According to PET-MAD-S 1.6 (machine-learned potential), CGaTa2 in R3m, No. 160 has a wavenumber of the lowest-lying optical phonon at the Brillouin zone centre (negative if imaginary) of 90.54 1/cm.